Q: What does RPBE on rescaled r²SCAN geometries give for Iᵢ in ruthenium monosilicide (space group Pm3̄m, #221) (I takes a site of Si and pushes that atom out, under 1 bar each of HI and H2, if no compound forms) (remark: not checked against measurements; the small cell strains the interstitial, raising its energy)?
A: The log10 of the iodine solubility (atoms per host atom) at 100 °C is -161.8, the log10 of the iodine solubility (atoms per host atom) at 400 °C is -91.7 and the log10 of the iodine solubility (atoms per host atom) at 800 °C is -59.1.

Task: estimate the r²SCAN+rVV10 on rescaled r²SCAN geometries result for Iᵢ in nickel monosilicide (space group Pnma, #62) (I takes a site of Si and pushes that atom out, under 1 bar of I2, if no compound forms) (remark: not checked against measurements; the lowest interstitial has a host atom off its site, which may take a high barrier to reach; the small cell strains the interstitial, raising its energy).
Answer: log10 of the iodine solubility (atoms per host atom) at 100 °C -96.1, log10 of the iodine solubility (atoms per host atom) at 400 °C -55.4 and log10 of the iodine solubility (atoms per host atom) at 800 °C -36.5